zinc peroxide (ZnO₂) (Pa3̄), +3% axial strain in the [110] direction
functional: PBEsol
reflectance at 589 nm: 14.07 %
refractive index n (λ = 589 nm): 2.200
extinction coefficient at 589 nm: 0.000
refractive index n (λ = 193 nm): 2.146
extinction coefficient at 193 nm: 0.562

Se₅Ti (Cmcm)
functional: rev-vdW-DF2
reflectance at 589 nm: 43.23 %
refractive index n (λ = 589 nm): 2.541
extinction coefficient at 589 nm: 2.316
refractive index n (λ = 193 nm): 1.133
extinction coefficient at 193 nm: 1.293
lowest optical phonon frequency at Γ (imaginary shown as negative): 24.70 1/cm

Al₂GaNi₃Zr₃ (Amm2), cell parameters taken from Zr₃Pt₃Al₂Ga
functional: PBEsol
reflectance at 589 nm: 58.40 %
refractive index n (λ = 589 nm): 3.375
extinction coefficient at 589 nm: 3.649
refractive index n (λ = 193 nm): 1.458
extinction coefficient at 193 nm: 2.321

Pd₃Pt₃Zr₂ (Pmmm)
functional: r2SCAN
reflectance at 589 nm: 63.08 %
refractive index n (λ = 589 nm): 6.068
extinction coefficient at 589 nm: 3.973
refractive index n (λ = 193 nm): 1.059
extinction coefficient at 193 nm: 2.147

Pt5Ni (Cmmm)
functional: r2SCAN
reflectance at 589 nm: 74.69 %
refractive index n (λ = 589 nm): 2.249
refractive index n (λ = 193 nm): 1.310
extinction coefficient at 193 nm: 1.317

C₄Ge₃Si₃ (Imm2), shear strain of +0.75% between the [010] and [100] directions
functional: PBEsol
reflectance at 589 nm: 18.95 %
refractive index n (λ = 589 nm): 2.404
extinction coefficient at 589 nm: 0.526
refractive index n (λ = 193 nm): 2.385
extinction coefficient at 193 nm: 2.800

HgMg₂O₃ (P2/m)
functional: PBEsol
reflectance at 589 nm: 20.11 %
refractive index n (λ = 589 nm): 2.553
extinction coefficient at 589 nm: 0.398
refractive index n (λ = 193 nm): 1.691
extinction coefficient at 193 nm: 0.739

AlInN₂Ti₆ (P4/mmm), cell parameters taken from Ti₆TlInN₂
functional: r2SCAN
reflectance at 589 nm: 53.73 %
refractive index n (λ = 589 nm): 4.215
extinction coefficient at 589 nm: 3.040
refractive index n (λ = 193 nm): 1.453
extinction coefficient at 193 nm: 2.422

Cu₂Se₄Sr (I4₁/a)
functional: PBEsol
reflectance at 589 nm: 40.57 %
refractive index n (λ = 589 nm): 1.644
extinction coefficient at 589 nm: 2.018
refractive index n (λ = 193 nm): 1.669
extinction coefficient at 193 nm: 1.529

InNbO₈P₂ (C2/m), at 6 GPa
functional: PBEsol
remark: doubtful: the result may have an error that comes from the set-up or the analysis
reflectance at 589 nm: 7.375 %
refractive index n (λ = 589 nm): 1.734
extinction coefficient at 589 nm: 0.116

CuHfLiScSn₄ (Pmm2)
functional: r2SCAN
reflectance at 589 nm: 51.42 %
refractive index n (λ = 589 nm): 3.002
extinction coefficient at 589 nm: 2.950
refractive index n (λ = 193 nm): 1.014
extinction coefficient at 193 nm: 2.443

AlIn₃P₂Sb₂ (P3m1)
functional: PBEsol
reflectance at 589 nm: 40.86 %
refractive index n (λ = 589 nm): 4.342
extinction coefficient at 589 nm: 0.910
refractive index n (λ = 193 nm): 0.893
extinction coefficient at 193 nm: 2.331

sulfur (S) (R3̄m), at 1.5 GPa
functional: SCAN+rVV10
reflectance at 589 nm: 54.83 %
refractive index n (λ = 589 nm): 1.842
extinction coefficient at 589 nm: 2.869
refractive index n (λ = 193 nm): 2.150
extinction coefficient at 193 nm: 0.373
experiment: S (orthorhombic, Fddd) at ambient pressure: refractive index = 2.04 (at 589 nm, anisotropic crystal)

NbO₆Pb₂Sn (P4/mmm)
functional: TASK
reflectance at 589 nm: 6.368 %
refractive index n (λ = 589 nm): 1.638
extinction coefficient at 589 nm: 0.197
refractive index n (λ = 193 nm): 2.126
extinction coefficient at 193 nm: 1.615

BiIn₄ (P3̄m1), shear strain of +1.2% between the [0001] and [112̄0] directions
functional: r2SCAN
reflectance at 589 nm: 85.50 %
refractive index n (λ = 589 nm): 1.668
extinction coefficient at 589 nm: 6.235
refractive index n (λ = 193 nm): 0.161
extinction coefficient at 193 nm: 1.908

CdGaMgTi (Pmmm), (010) in-plane biaxial strain of -1%
functional: r2SCAN
reflectance at 589 nm: 48.31 %
refractive index n (λ = 589 nm): 3.302
extinction coefficient at 589 nm: 2.654
refractive index n (λ = 193 nm): 0.759
extinction coefficient at 193 nm: 2.570